DFT results

α-La₂S₃ by r2SCAN+rVV10 => magnetic moment 0.00 μB/atom
C40 Si39 Ti1 [Pm], wavelength: 355, thickness: 2000, diameter: 80, bias: 5, gap: HSE06, bands: semilocal by HSE06, without spin-orbit coupling => calculated photodiode E_g 2.64 eV
HgSe3 [C2] by r2SCAN+rVV10 => formation energy -0.09 eV per atom
CoNi₂Si₆ (cobalt nickel silicide) [Immm], (101) face, no spin by r2SCAN => electron work function 4.93 eV